Crystal	Case	Theory	Remark	Initial-state Zn 1s binding-energy shift (relative to its element's mean in the defect-free film) [eV]	Initial-state Zn 1s binding-energy shift (relative to the same atom without the defect) [eV]
a-InZnO (In:Zn = 1:3)	Zn atom (bonded to 4 O; 2.90 Å from the defect) at an O vacancy (charge 0; the missing O was bonded to 2 In and 2 Zn; nearest metals In at 1.5 Å, In at 2.0 Å, Zn at 2.5 Å, Zn at 2.9 Å and Zn at 3.0 Å)	r2SCAN	not checked against measurements; a learned potential made the glass; includes a lasting rearrangement of the glass; with the core hole its sign may differ	-0.05	0.05
amorphous 3:1:2 indium-gallium-zinc oxide	Zn atom (bonded to 4 O; 2.74 Å from the defect) at interstitial H (charge +1; as a hydroxyl; nearest metals Zn at 2.4 Å, In at 2.5 Å, Zn at 2.7 Å, In at 2.8 Å and Ga at 2.8 Å)	r2SCAN	not checked against measurements; a learned potential made the glass; without the cell's charged background, about 0.2 eV higher per unit of positive charge; with the core hole its sign may differ	0.33	0.20
a-GaZnO (Ga:Zn = 1:5)	Zn atom (bonded to 4 O; 3.09 Å from the defect) at an O vacancy holding one H (charge -1; as H on metal; the missing O was bonded to 1 Ga and 3 Zn; nearest metals Ga at 1.7 Å, Zn at 1.8 Å, Zn at 2.3 Å, Zn at 2.6 Å and Zn at 3.1 Å)	r2SCAN	not checked against measurements; a learned potential made the glass; it may ionize in a larger cell; metals trap two of the electrons, and in HSE06 such forms are almost never as stable as charge +1; without the cell's charged background, about 0.2 eV higher per unit of positive charge; with the core hole its sign may differ	-0.14	-0.41
amorphous InGaZnO4 quenched at 3 K/ps	Zn atom (with a share of the trapped electrons; neighbours O at 1.96, 2.21 and 2.31 Å; nearest metal Zn at 2.53 Å; 1.57 Å from the defect) at an O vacancy with one H 3.4 Å away (charge -1; as H on metal; the missing O was bonded to 2 Ga and 2 Zn; the metals nearest to the vacant site are Zn at 1.3 Å, Zn at 1.6 Å, Ga at 2.3 Å, In at 2.8 Å and Ga at 3.2 Å)	r2SCAN	not checked against measurements; a learned potential made the glass; it may ionize in a larger cell; metals trap two of the electrons, and in HSE06 such forms are almost never as stable as charge +1; without the cell's charged background, about 0.2 eV higher per unit of positive charge; with the core hole its sign may differ	0.47	0.23
amorphous In-Ga-Zn oxide (In:Ga:Zn = 2:1:2)	Zn atom (bonded to 4 O; 3.76 Å from the defect) at interstitial H (charge -1; as H on metal; nearest metals Zn at 1.6 Å, Ga at 1.8 Å, In at 2.8 Å, In at 3.1 Å and In at 3.3 Å)	r2SCAN	not checked against measurements; a learned potential made the glass; usually not the lowest form at this charge; without the cell's charged background, about 0.2 eV higher per unit of positive charge; with the core hole its sign may differ	-0.19	-0.07
a-InZnO (In:Zn = 1:2)	Zn atom (bonded to 4 O; 3.86 Å from the defect) at an O vacancy (charge +2; the missing O was bonded to 1 In and 3 Zn; nearest metals Zn at 2.5 Å, In at 2.8 Å, Zn at 2.9 Å, Zn at 3.0 Å and Zn at 3.1 Å)	r2SCAN	not checked against measurements; a learned potential made the glass; without the cell's charged background, about 0.2 eV higher per unit of positive charge; with the core hole its sign may differ	-0.06	0.12
amorphous Ga-Zn oxide (Ga:Zn = 1:2)	Zn atom (bonded to 3 O and 1 H; to 4 O without the defect; 1.67 Å from the defect) at interstitial H (charge -1; as H on metal; nearest metals Zn at 1.6 Å, Zn at 1.7 Å, Ga at 2.7 Å, Zn at 3.0 Å and Ga at 3.5 Å)	r2SCAN	not checked against measurements; a learned potential made the glass; usually not the lowest form at this charge; includes a lasting rearrangement of the glass; without the cell's charged background, about 0.2 eV higher per unit of positive charge; with the core hole its sign may differ	0.73	0.02
amorphous Ga-Zn oxide (Ga:Zn = 2:1)	Zn atom (with a share of the trapped electrons; neighbours O at 1.94, 1.96 and 2.25 Å; nearest metal Zn at 2.42 Å; 1.64 Å from the defect) at an O vacancy (charge 0; the missing O was bonded to 2 Ga and 2 Zn; nearest metals Zn at 1.6 Å, Zn at 1.6 Å, Ga at 1.9 Å, Ga at 2.5 Å and Ga at 3.5 Å)	r2SCAN	not checked against measurements; a learned potential made the glass; with the core hole its sign may differ	0.95	0.38
a-InZnO (In:Zn = 2:1)	Zn atom (bonded to 4 O; 3.23 Å from the defect) at an O vacancy holding one H (charge +1; as H on metal; the missing O was bonded to 3 In and 1 Zn; nearest metals In at 2.1 Å, Zn at 2.4 Å, In at 2.6 Å, In at 2.7 Å and In at 3.0 Å)	r2SCAN	not checked against measurements; a learned potential made the glass; includes a lasting rearrangement of the glass; without the cell's charged background, about 0.2 eV higher per unit of positive charge; with the core hole its sign may differ	0.28	0.20
amorphous 1:1:2 indium-gallium-zinc oxide	Zn atom (bonded to 4 O; 3.48 Å from the defect) at an O vacancy holding one H (charge -1; as H on metal; the missing O was bonded to 2 In and 2 Zn; nearest metals Zn at 1.9 Å, In at 2.1 Å, Zn at 2.7 Å, In at 3.0 Å and Ga at 3.2 Å)	r2SCAN	not checked against measurements; a learned potential made the glass; metals trap two of the electrons, and in HSE06 such forms are almost never as stable as charge +1; without the cell's charged background, about 0.2 eV higher per unit of positive charge; with the core hole its sign may differ	-0.07	0.00
amorphous 1:3:6 indium-gallium-zinc oxide	Zn atom (bonded to 4 O; 2.54 Å from the defect) at interstitial H (charge -1; as H on metal; nearest metals In at 1.8 Å, Zn at 1.9 Å, Zn at 2.5 Å, Zn at 3.0 Å and Zn at 3.0 Å)	r2SCAN	not checked against measurements; a learned potential made the glass; usually not the lowest form at this charge; without the cell's charged background, about 0.2 eV higher per unit of positive charge; with the core hole its sign may differ	0.22	-0.01
amorphous 2:1:1 indium-gallium-zinc oxide	Zn atom (bonded to 6 O; 3.24 Å from the defect) at an O vacancy holding one H (charge +1; as H on metal; the missing O was bonded to 1 In and 2 Ga; nearest metals Ga at 1.7 Å, Ga at 2.2 Å, In at 2.3 Å, In at 3.0 Å and Zn at 3.4 Å)	r2SCAN	not checked against measurements; a learned potential made the glass; without the cell's charged background, about 0.2 eV higher per unit of positive charge; with the core hole its sign may differ	-0.37	0.02
a-InZnO (In:Zn = 5:1)	Zn atom (bonded to 4 O; 2.36 Å from the defect) at interstitial H (charge +1; as a hydroxyl; nearest metals Zn at 2.4 Å, In at 2.6 Å, In at 2.7 Å, In at 3.0 Å and In at 3.1 Å)	r2SCAN	not checked against measurements; a learned potential made the glass; without the cell's charged background, about 0.2 eV higher per unit of positive charge; with the core hole its sign may differ	-0.14	0.02
amorphous 1:3:2 indium-gallium-zinc oxide	Zn atom (with a share of the trapped electrons; neighbours O at 1.94, 1.99 and 2.08 Å; nearest metal Zn at 2.43 Å; 4.3 Å from the defect) at an O vacancy holding one H (charge -1; as H on metal; the missing O was bonded to 2 Ga and 2 Zn; nearest metals Ga at 1.8 Å, Zn at 2.2 Å, Ga at 2.4 Å, Zn at 3.3 Å and Ga at 3.6 Å)	r2SCAN	not checked against measurements; a learned potential made the glass; metals trap two of the electrons, and in HSE06 such forms are almost never as stable as charge +1; without the cell's charged background, about 0.2 eV higher per unit of positive charge; with the core hole its sign may differ	0.41	0.37
amorphous In-Ga-Zn oxide (In:Ga:Zn = 1:2:1)	Zn atom (bonded to 4 O; 2.57 Å from the defect) at interstitial H (charge -1; as a hydroxyl; nearest metals Ga at 2.2 Å, Zn at 2.4 Å, Zn at 2.5 Å, Ga at 2.5 Å and Zn at 2.6 Å)	r2SCAN	not checked against measurements; a learned potential made the glass; metals trap two of the electrons, and in HSE06 such forms are almost never as stable as charge +1; includes a lasting rearrangement of the glass; without the cell's charged background, about 0.2 eV higher per unit of positive charge; with the core hole its sign may differ	-0.31	-0.27
amorphous Ga-Zn oxide (Ga:Zn = 1:1)	Zn atom (bonded to 4 O; 3.24 Å from the defect) at interstitial H (charge -1; as a hydroxyl; nearest metals Zn at 2.2 Å, Zn at 2.5 Å, Ga at 2.7 Å, Ga at 2.8 Å and Ga at 3.0 Å)	r2SCAN	not checked against measurements; a learned potential made the glass; metals trap two of the electrons; without the cell's charged background, about 0.2 eV higher per unit of positive charge; with the core hole its sign may differ	-0.02	0.08
amorphous In-Ga-Zn oxide (In:Ga:Zn = 1:4:1)	Zn atom (with a share of the trapped electrons; neighbours O at 2.06, 2.16, 2.21, 2.22 and 2.41 Å; nearest metal Ga at 2.56 Å; 5.58 Å from the defect) at interstitial H (charge -1; as a hydroxyl; nearest metals Ga at 2.4 Å, Ga at 2.6 Å, Zn at 2.7 Å, Ga at 2.8 Å and In at 3.0 Å)	r2SCAN	not checked against measurements; a learned potential made the glass; it may ionize in a larger cell; metals trap two of the electrons, and in HSE06 such forms are almost never as stable as charge +1; without the cell's charged background, about 0.2 eV higher per unit of positive charge; with the core hole its sign may differ	0.27	0.08
amorphous 10:1:1 indium-gallium-zinc oxide	Zn atom (bonded to 4 O; 3.70 Å from the defect) at an O vacancy holding two H (charge 0; as two H on metals; the missing O was bonded to 2 In and 1 Ga; nearest metals In at 1.8 Å, In at 2.1 Å, Ga at 2.9 Å, In at 3.2 Å and In at 3.5 Å)	r2SCAN	not checked against measurements; a learned potential made the glass; with the core hole its sign may differ	-0.10	-0.04
amorphous 1:1:4 indium-gallium-zinc oxide	Zn atom (bonded to 4 O; 3.97 Å from the defect) at an O vacancy with one H 3.8 Å away (charge -1; as H on metal; the missing O was bonded to 1 In, 1 Ga and 2 Zn; the metals nearest to the vacant site are Zn at 1.6 Å, In at 1.6 Å, Zn at 2.1 Å, Zn at 2.4 Å and Ga at 2.9 Å)	r2SCAN	not checked against measurements; a learned potential made the glass; it may ionize in a larger cell; metals trap two of the electrons, and in HSE06 such forms are almost never as stable as charge +1; without the cell's charged background, about 0.2 eV higher per unit of positive charge; with the core hole its sign may differ	0.16	0.01
amorphous 4:1:1 indium-gallium-zinc oxide	Zn atom (bonded to 4 O; 3.93 Å from the defect) at an O vacancy holding two H (charge 0; as two H on metals; the missing O was bonded to 3 In; nearest metals In at 2.1 Å, In at 2.2 Å, In at 2.2 Å, In at 3.0 Å and In at 3.4 Å)	r2SCAN	not checked against measurements; a learned potential made the glass; with the core hole its sign may differ	-0.15	0.15
a-InZnO (In:Zn = 1:5)	Zn atom (neighbours O at 1.92, 2.01 and 2.03 Å; H at 1.66 Å; nearest metal Zn at 2.94 Å; 1.66 Å from the defect) at interstitial H (charge -1; as H on metal; nearest metals Zn at 1.7 Å, Zn at 1.8 Å, Zn at 2.2 Å, Zn at 2.7 Å and Zn at 2.7 Å)	r2SCAN	not checked against measurements; a learned potential made the glass; usually not the lowest form at this charge; without the cell's charged background, about 0.2 eV higher per unit of positive charge; with the core hole its sign may differ	0.39	-0.39
amorphous In-Ga-Zn oxide (In:Ga:Zn = 3:2:1)	Zn atom (bonded to 4 O and 1 H; to 4 O without the defect; 2.08 Å from the defect) at interstitial H (charge -1; as H on metal; nearest metals In at 1.8 Å, Zn at 2.1 Å, Ga at 2.7 Å, Zn at 3.1 Å and Ga at 3.5 Å)	r2SCAN	not checked against measurements; a learned potential made the glass; usually not the lowest form at this charge; without the cell's charged background, about 0.2 eV higher per unit of positive charge; with the core hole its sign may differ	0.14	-0.21
amorphous 3:1:1 indium-gallium-zinc oxide	Zn atom (bonded to 4 O; 2.78 Å from the defect) at an O vacancy holding one H (charge +1; as H on metal; the missing O was bonded to 3 In; nearest metals In at 2.0 Å, In at 2.1 Å, In at 2.3 Å, Zn at 2.8 Å and Ga at 3.3 Å)	r2SCAN	not checked against measurements; a learned potential made the glass; includes a lasting rearrangement of the glass; without the cell's charged background, about 0.2 eV higher per unit of positive charge; with the core hole its sign may differ	-0.45	0.04
amorphous 2:1:3 indium-gallium-zinc oxide	Zn atom (bonded to 4 O; 2.37 Å from the defect) at interstitial H (charge -1; as a hydroxyl; nearest metals Zn at 2.3 Å, Zn at 2.4 Å, Zn at 2.5 Å, Zn at 2.6 Å and In at 2.8 Å)	r2SCAN	not checked against measurements; a learned potential made the glass; metals trap two of the electrons, and in HSE06 such forms are almost never as stable as charge +1; includes a lasting rearrangement of the glass; without the cell's charged background, about 0.2 eV higher per unit of positive charge; with the core hole its sign may differ	-0.11	0.01